Simulation summary

- ordered NiS0.5Se0.5 in P4mm, no. 99, nanosheet, layer count 2: rev-vdW-DF2 (remark: doubtful) work function 4.75 eV
- TaWSi4 in Cmmm, no. 65, (100) face, 9.1 Å thick layer: DFT (PBEsol) work function 4.32 eV
- silver nitrite in Imm2, no. 44: PBE0@PBE calculated VBM–CBM gap 3.49 eV
- gold in Im-3m, no. 229: r2SCAN meta-GGA (remark: doubtful) DOS within ~0.2 eV of EF 0.264 states/eV per atom
- wurtzite aluminum phosphide in P6_3mc, no. 186, O_i^0, in the phosphorus-rich limit, using a cell of 48 atoms: DFT (PBE) (remark: doubtful: it includes the strain energy of another functional's geometry) formation enthalpy -1.48 eV
- HfSeS in C2/m, no. 12: DFT-LDA (remark: doubtful: it includes the strain energy of another functional's geometry) mixing energy relative to HfS2 and HfSe2 in the P-3m1 structure -0.471 meV atom⁻¹
- LuScTaNbO8 in P2, no. 3: DFT (PBE) speed of sound (shear waves, polycrystal) 2.912 km/s, elastic Debye temperature θD 420.9 K
- In3Se2S in Cm, no. 8: PBE+D3(BJ) average interlayer distance d 8.241 angstrom
- ThCr2Si2-type BaPd2As2 in I4/mmm, (100) surface, 6.7 Å film: DFT-LDA DOS within ~0.2 eV of EF 0.541 states/eV per atom
- Fe3CoNi4 in Pm, no. 6: DFT (PBEsol) formation energy per atom 0.00 eV atom⁻¹
- boron oxide in R-3c, no. 167: DFT-LDA electron effective mass m* 0.65 m₀
- ordered In0.5Ga0.5Se in C2/m, no. 12: HSE06@PBE calculated direct band gap 1.428 eV
- TiSiC2 in P3m1, no. 156, In_Si (site 3 of 3), 11.1% In doping: DFT (PBEsol) lattice constant a 3.213 angstrom, c-axis length 15.94 angstrom, mean dopant–neighbour distance over the 4 closest atoms 2.193 angstrom, per-atom volume change ΔV/V0 2.533 %
- CaTi4P6O24 in R-3, no. 148, Ti_i^0, periodic cell with 35 atoms: DFT (PBEsol) (remark: doubtful) cell spin magnetic moment 0.142 μ_B, highest spin moment of any atom 1.441 μ_B
- CdZnNbVO7 in P1: DFT (PBE) electron effective mass m* 1.83 m₀
- Na2HF in P4/mmm, no. 123, (110) face, 7.0 Å thick layer: PBEsol+D3(BJ) calculated direct band gap 3.930 eV
- HfSiC2 in P6_3mc, no. 186, (11-20) face, 8.3 Å thick layer: DFT-LDA ionization energy 3.92 eV
- Al4In2TeSe3S2, sheet: SevenNet-0 (machine-learned potential) (remark: doubtful: the cell and its end members may not have kept one structure) mixing energy relative to isostructural In6TeSe3S2 and Al6TeSe3S2 sheets -9.522 meV atom⁻¹
- Al13Os4 in P-1, no. 2, V_Al^0 (site 4 of 7), periodic cell with 34 atoms: DFT (PBE) DOS within ~0.4 eV of EF 0.326 states/eV per atom
- ordered InP0.5As0.5 in R3m, no. 160: PET-OMAD-S+D3(BJ) (machine-learned potential) formation energy per atom -0.13 eV atom⁻¹
- 211 MAX phase Nb2AlC, Si_Al, -0.75% biaxial strain in the (0001) plane (indexed on the ordered cell), 1 in 8: MACE-MPA-0 (machine-learned potential) ΔE_sub 0.16 eV
- Si2CGe in Pmn2_1, no. 31, (100) face, 5.1 Å thick layer: DFT (PBEsol) work function 4.86 eV
- indium oxide in R3m, no. 160, Pb_In (5-fold site), 1-in-14 replacement: DFT (PBEsol) ΔE_sub 2.06 eV
- iron palladium in R-3m, no. 166, (11-20) face, 8.0 Å thick layer: DFT-LDA magnetic moment 1.62 Bohr magnetons per atom
- ordered Si0.5Ge0.5 in Pmma, no. 51, (001) face, 11.0 Å film with H-terminated surfaces: MS2 ionization energy 5.03 eV
- ordered Ti2CTe1.5Se0.5 in Amm2, no. 38: optB88-vdW formation energy per atom -0.64 eV atom⁻¹
- HfWFe4 in P6_3mc, no. 186: PET-OMat-S (machine-learned potential) bulk elastic modulus 145 GPa
- HfTa2C3 in P-3m1, no. 164, (10-10) face, 5.5 Å thick layer: DFT (PBEsol) avg. NN distance rNN 2.037 angstrom, slab thickness d between the centres of the outermost atoms 4.310 angstrom, shortest interatomic distance 1.983 angstrom
- WIrO4 in Cmmm, no. 65: DFT (PBEsol) bulk elastic modulus 293 GPa
- Sc2InN3 in Immm, (001) surface, 19.4 Å film: PET-OMAD-S (machine-learned potential) γ_surf 2.71 J m⁻²
- InGa5P5Sb in P3m1, no. 156: DFT-LDA calculated energy gap between occupied and unoccupied states 0.021 eV
- BiSbSe3 in R3m, sheet, 1 layer: DFT-LDA (remark: doubtful: it includes the strain energy of another functional's geometry) formation energy per atom -0.27 eV atom⁻¹